Pt₂TlSe₃ (P-3m1, no. 164), temperature: 300 K; r²SCAN; a-axis lattice thermal conductivity of a single 100 nm grain 2.5 W m⁻¹ K⁻¹; lattice contribution to the thermal conductivity along b within one grain of size 100 nm 2.5 W m⁻¹ K⁻¹; single-grain lattice thermal conductivity κl (c axis, 100 nm grain) 0.25 W m⁻¹ K⁻¹